Compound  Symmetry  System  Theory  Remark  Result
α-Al2O3  R-3c  C on O's site, in its lowest form at each charge  DD-r2SCAN  not checked against measurements  charge-state -1 relaxation volume, Fermi level pinned to the valence band edge 6.9 Å3; relaxation volume in charge state -1 with the Fermi level at the conduction band minimum -1.2 Å3
diamond cubic silicon  No. 227  defect pair of silver at a substitutional site and hydrogen in an interstitial position (Ag_Si–H_i), charge +1, spin 1/2, about C1 symmetry, nucleus: Si with 4 Si at 2.35 to 2.36 Å, 3.74 Å from the atom with the most spin  HSE06  -  N↑ − N↓ in the atom's Voronoi cell 0.031 electrons; PAW-sphere s spin population of the atom 0.002 electrons; atomic p spin population ρ_p (PAW sphere) 0.013 electrons; N_d↑ − N_d↓ in the atom's PAW sphere 0.001 electrons
CH3CH(CH3)CHC(CH3)CH3(ads) on Ru(0001)  -  -  detailed balance with unit sticking on r2SCAN+rVV10//rev-vdW-DF2  the same calculation in rev-vdW-DF2 missed its lab check on binding energies  log10(k_des/s⁻¹) at 200 °C 0.2; log10(k_des/s⁻¹) at 300 °C 3.5; log10(k_des/s⁻¹) at 400 °C 5.8
B2 IrAl  Pm-3m  averaged over orientations, single crystal with fully diffuse surfaces  r2SCAN+SOC + a Boltzmann size-effect model  not checked against measurements; its bulk resistivity comes from a calculation that missed its lab check  ρ_film (5 nm, 295 K) 27.0 μΩ-cm; ρ_film (10 nm, 295 K) 17.5 μΩ-cm; ρ_film (20 nm, 295 K) 12.0 μΩ-cm; ρ_film (50 nm, 295 K) 7.89 μΩ-cm
two-atom system of uncharged Tc and Cd in free space  -  lowest state found, E(AB) − E(A) − E(B)  scalar-relativistic ωB97M-V  not checked against measurements  interaction potential at an internuclear distance of 1.4 Å 42.84 eV; interaction potential at an internuclear distance of 1.5 Å 29.39 eV; interaction potential at an internuclear distance of 1.6 Å 20.05 eV; interaction potential at an internuclear distance of 1.8 Å 8.902 eV; interaction potential at an internuclear distance of 2 Å 3.788 eV; interaction potential at an internuclear distance of 2.2 Å 1.608 eV
α-quartz silicon dioxide  No. 154  scandium dopant on a silicon site (Sc_Si), charge +1, spin 1, about C1 symmetry, nucleus: Sc with 5 O at 1.85 to 2.32 Å, part of the defect, 3.27 Å from the atom with the most spin  PBEsol on HSE06 geometries  a lower, rearranged state exists  N↑ − N↓ in the atom's Voronoi cell -0.013 electrons
CNH adsorbed on the Al-terminated θ-CuAl2(001) surface  -  -  r2SCAN+rVV10//rev-vdW-DF2  the same calculation in rev-vdW-DF2 missed its lab check  formation energy relative to CH4(g), NH3(g) and H2(g) 2.21 eV
the reaction Ti(NH2)Br3* → TiBr3* + NH2* on N/Ti-terminated TiN(100)  -  -  harmonic transition-state theory on r2SCAN+rVV10//rev-vdW-DF2  the same calculation in rev-vdW-DF2 missed its lab check on barriers  lg(k_fwd/s⁻¹) at 200 °C -4.4; lg(k_fwd/s⁻¹) at 300 °C -1.2; lg(k_fwd/s⁻¹) at 400 °C 1.0; log10 of the reverse rate constant in s⁻¹ at 300 °C, per site at unit coverages 10.6
reaction of gaseous Mo(CO)6 with 2/3 Si3H8(g) to give solid MoSi2, 6 CO(g) and 8/3 H2(g)  -  -  optB88-vdW//rev-vdW-DF2  this method missed its lab check, putting depositions too far uphill  ZPE-uncorrected reaction energy (electronic energies only) 3.56 eV; Gibbs free energy of reaction at 200 °C and 1 bar partial pressure of each gas -1.12 eV; Gibbs free energy of reaction at 300 °C and 1 bar partial pressure of each gas -2.00 eV; Gibbs free energy of reaction at 400 °C and 1 bar partial pressure of each gas -2.88 eV
polar orthorhombic (Pca21) HfO2 with Ca on 3.12% of the cation sites and compensating vacancies on 1.56% of the O sites  -  clamped to the polar phase's (111) plane at +2% biaxial strain, in its own lowest orientation, one quasi-random Hf31CaO63 cell  HSE06 on r2SCAN+rVV10 geometries  not checked against measurements  calculated bandgap energy (counting any defect levels) 5.2 eV
amorphous InGaZnO4 of low density (5.24 g/cm³)  -  Zn atom (bonded to 4 O; 3.66 Å from the defect) at interstitial H (charge -1; as a hydroxyl; nearest metals Zn at 2.4 Å, In at 2.6 Å, In at 3.0 Å, Ga at 3.2 Å and Ga at 3.2 Å)  HSE06 on r2SCAN geometries  such values missed their lab check; a learned potential made the glass; metals trap two of the electrons, and in HSE06 such forms are almost never as stable as charge +1; includes a lasting rearrangement of the glass  zinc-67 quadrupolar coupling C_Q 12.5 MHz
tetragonal SrTiO3  I4/mcm  vacancy of Sr next to interstitial H, charge 0, spin 1/2, about C1 symmetry, nucleus: O with 2 Ti at 1.90 to 2.06 Å and 2 Sr at 2.56 to 2.72 Å, 2.66 Å from the atom with the most spin  r2SCAN on HSE06 geometries  this charge is never the stable one; some of the distortion may be the host's own; in a test radical the isotropic part was over 25% off the all-electron value  isotropic hyperfine parameter a for ¹⁷O -13.2 MHz; electron–nuclear dipolar coupling constant T for ¹⁷O (A∥ = A_iso + 2T) -13.7 MHz
pristine monoclinic ZrO2(-111)  -  Cl atom (bonded to 2 Zr of the surface) of the adsorbed product of the step HfCl4 → HfCl3* + Cl*, adsorbed at a surface density of 0.75 × 10¹⁴ per cm²  r2SCAN ΔSCF on r2SCAN+rVV10 geometries  its lab check passed, but had no case like this; the product may have lower forms  BE(Cl 2p3/2) relative to E_vac of the surface prior to adsorption (single-line experimental calibration) 203.16 eV
nitrogen substituting for oxygen in amorphous indium gallium oxide with In:Ga = 2:1  -  3-fold O site, pre-defect distances 1.86/1.94 Å to Ga and 2.26 Å to In  HSE06  a learned potential made the glass; not checked against measurements, and a related check on crystals missed; one site in one model  reaction energy for filling the oxygen vacancy with ½N2 (charge state 0 → -1, Fermi level at the CBM, negative if favorable) -0.39 eV; reaction energy for filling the oxygen vacancy with ½N2 (charge state +2 → -1, Fermi level at the CBM, negative if favorable) 1.22 eV
an O vacancy in a stack of orthorhombic Hf0.5Zr0.5O2 between TiN(111) electrodes  -  1.4 Å from the electrode's outer plane at interface 2, at a site bonded to 2 Hf + 3 Ti, 6.3×10¹³ per cm²  r2SCAN  one site in one model; far spins add noise; not checked against measurements  formation energy at the metal gate Fermi level, chemical potential from O2 molecules 5.38 eV; E_scav(O), this site → interstitial in the electrode interior (negative = exothermic) 6.53 eV; gettering energy of this site's O at pre-existing N vacancies in the electrode (negative = favorable) 0.52 eV; interface segregation energy of O from this site, nearer interface (negative if favourable) -0.45 eV
step from cyclo[CCHCHCHCH]* and O* (initial state) to cyclo[CCCHCHCH]* and OH* (final state) on the Rh(211) facet  -  -  RPBE//rev-vdW-DF2  -  energy barrier measured from the isolated adsorbed reactants 1.71 eV